DFT results

With HSE06 on r²SCAN geometries, we obtain for a Zn atom (bonded to 4 O; 3.79 Å from the defect) at an O vacancy (charge +2; the missing O was bonded to 3 Ga; nearest metals Ga at 1.7 Å, Ga at 2.1 Å, Ga at 2.7 Å, Ga at 2.7 Å and In at 3.3 Å) in amorphous InGaZnO4 (cooled at 3 K/ps) (remark: such values missed their lab check; a learned potential made the glass; includes a lasting rearrangement of the glass) a quadrupole coupling C_Q of ⁶⁷Zn of 14.4 MHz.